Computed values

DFT-r2SCAN run on elpasolite Cs₂NaInF₆ finished: r2SCAN-calculated ε_inf = 2.27
a photodiode's simulation (drift-diffusion, with HSE06's gap and AMSET on r²SCAN's bands) run on orthorhombic GeS [Pnma] finished: photodiode 3 dB bandwidth = 5.14 GHz, bandwidth × quantum efficiency = 5.14 GHz, photocurrent density at saturation = 498.2 A/cm², quantum efficiency at a wavelength of 355 nm = 100 %
DFT-r2SCAN run on marcasite-type ruthenium diphosphide [Pnnm, #58] finished: incompressibility = 200 GPa
DFT-PBEsol run on CdGa₄As₄S [R3m, #160], temperature: 300, grain: 20 finished: κL in the highest-conductivity direction (BTE, PBEsol, 300 K) = 17.19 W m-1 K-1, κl,avg (300 K, isotopically pure, BTE, PBEsol) = 15.08 W m-1 K-1, 4ph share of the total scattering rate of heat-carrying phonons in a PBEsol phonon BTE calculation at 300 K = 15.5 %, mean free path at which the normalised cumulative κph reaches 0.5 at 300 K in PBEsol BTE calculations = 117.4 nm, lattice thermal conductivity along the a axis at 300 K from the Boltzmann transport equation with the PBEsol functional = 17.19 W m-1 K-1, b-axis lattice thermal conductivity κ_lat at 300 K (PBEsol, phonon BTE) = 17.19 W m-1 K-1
OFR2 run on CoSn2 [I4/mcm] finished: magnetic moment per atom = 0.00 μB/atom
r²SCAN with the coupling to phonons run on Y₅As₄S [Immm, #71] finished: electronic heat capacity coefficient calculated with r2SCAN, after any correction for spin-orbit interaction = 4.97 mJ/(mol K²)
DFT-r2SCAN run on Sn3GeO8 [Immm], (001) surface finished: surface energy per unit area = 1.21 J/m^2
DFT-r2SCAN run on Mg₃GeN₃ [R3̄, #148] finished: highest principal lattice thermal conductivity (LTC) at 300 K from an r2SCAN phonon BTE calculation = 5.88 W m-1 K-1
DFT-PBEsol run on orthorhombic nickel monosilicide [Pnma, #62], (001) face, non-spin-polarized finished: vacuum work function = 4.52 eV; vs measured: NiSi (Pnma): work function = 4.82 eV
Boltzmann equation in r²SCAN run on Y₄In₂O [P2₁/m, #11] (remark: without scattering by electrons or spins; metallic, and in good metals electrons carry most of the heat; the lattice part leaves out scattering by electrons, so may be too high) finished: r2SCAN Boltzmann-transport lattice thermal conductivity anisotropy (highest/lowest direction) at 300 K = 1.48, κ_lat along the lowest-conductivity axis (T = 300 K, BTE, r²SCAN) = 1.68 W m-1 K-1, lattice thermal conductivity (κxx + κyy + κzz)/3 at 300 K (r2SCAN, BTE) = 2.03 W m-1 K-1
DFT-r2SCAN run on Bi4Nb2O11 [P-1] finished: magnetic moment per atom = 0.00 μB/atom
DFT-r2SCAN run on Mn3Al5 [P4/mmm] finished: formation enthalpy = -0.24 eV atom⁻¹